Au5AgGa (P4/mmm, #123) was studied in r2SCAN, where its lattice parameter along the a axis equals 4.206 Å and its c lattice constant equals 7.126 Å.
Copper at the gold position (CuAu) in Ca3Pd8Au (R3m, #160) (1 in 4) was studied in r2SCAN, where its lattice parameter along the a axis equals 5.358 Å, its c lattice constant equals 26.27 Å, its mean distance between the dopant and its 16 nearest neighbours equals 3.168 Å and its change in average atomic volume equals -0.078 %.
Within HSE06, tellurium at the sulfur position (TeS) in BeCu2SiS4 (I-42m, #121) (1 in 20) is found to have a lattice parameter along the a axis of 5.036 Å, a c lattice constant of 10.84 Å, a mean distance between the dopant and its 4 nearest neighbours of 2.473 Å and a change in average atomic volume of 2.182 %.
Molybdenum at the chromium position (MoCr) (site 2 of 2) in Cr4AuGeC2 (P-6m2, #187) (1 in 16) was studied in r2SCAN (remark: doubtful: the cells may be in different spin or electronic states, so their differences needn't come from the stated change), where its lattice parameter along the a axis equals 2.998 Å, its c lattice constant equals 12.55 Å, its mean distance between the dopant and its 3 nearest neighbours equals 2.065 Å and its change in average atomic volume equals 7.738 %.
Ni4Cu3Al (Pmm2, #25) was studied in r2SCAN, where its lattice parameter along the a axis equals 2.560 Å, its unit-cell parameter b equals 8.087 Å and its c lattice constant equals 4.293 Å.
Within r2SCAN, germanium at the gallium position (GeGa) in Co3GaC (Pm-3m, #221) (1 in 7) is found to have a lattice parameter along the a axis of 3.698 Å, a mean distance between the dopant and its 12 nearest neighbours of 2.592 Å and a change in average atomic volume of 0.236 %.
Within r2SCAN, Pt4PdCu4 (I4/mmm, #139) is found to have a lattice parameter along the a axis of 8.003 Å and a c lattice constant of 3.862 Å.
Tellurium at the tantalum position (TeTa) in β-TaNO (25% Te) was studied in r2SCAN, where its lattice parameter along the a axis equals 5.047 Å, its unit-cell parameter b equals 5.073 Å, its c lattice constant equals 5.239 Å, its mean distance between the dopant and its 7 nearest neighbours equals 2.148 Å and its change in average atomic volume equals 3.426 %.
Ba2CaMoO6 (C2/m, #12) was studied in r2SCAN, where its lattice parameter along the a axis equals 10.26 Å, its unit-cell parameter b equals 5.922 Å and its c lattice constant equals 5.954 Å.
Within r2SCAN, In2PAs (P1, #1) is found to have a lattice parameter along the a axis of 4.249 Å, a unit-cell parameter b of 7.354 Å and a c lattice constant of 7.355 Å.
A (101) film of MgSc4Ag (about 13 Å thick) was studied in PBEsol, where its lattice parameter along the a axis equals 3.241 Å, its unit-cell parameter b equals 13.07 Å, its ⟨d_NN⟩ equals 3.021 Å and its thickness d from the bottommost to the topmost atom equals 11.23 Å.
Zinc at the gallium position (ZnGa) (site 1 of 3) in GaAlAsSb (Cm, #8) (1 in 9) was studied in r2SCAN, where its lattice parameter along the a axis equals 18.23 Å, its unit-cell parameter b equals 4.166 Å, its c lattice constant equals 8.361 Å, its mean distance between the dopant and its 4 nearest neighbours equals 2.550 Å and its change in average atomic volume equals -0.281 %.
Silicon at the germanium position (SiGe) in Be2SnGeAs4 (I-4, #82) (1 in 4) was studied in r2SCAN, where its lattice parameter along the a axis equals 5.506 Å, its c lattice constant equals 11.03 Å, its mean distance between the dopant and its 4 nearest neighbours equals 2.388 Å and its change in average atomic volume equals -0.552 %.
AgAl (C2/m, #12) was studied in r2SCAN, where its lattice parameter along the a axis equals 9.521 Å, its unit-cell parameter b equals 3.935 Å and its c lattice constant equals 8.190 Å.
Within r2SCAN, Mg3Pb4S7 (R-3m) is found to have a lattice parameter along the a axis of 3.960 Å and a c lattice constant of 70.06 Å.
Within PBEsol, Al substituting for In in UIn3 (Pm-3m) (1 in 24) is found to have a lattice parameter along the a axis of 4.546 Å, a mean distance between the dopant and its 12 nearest neighbours of 3.180 Å and a change in average atomic volume of -0.798 %.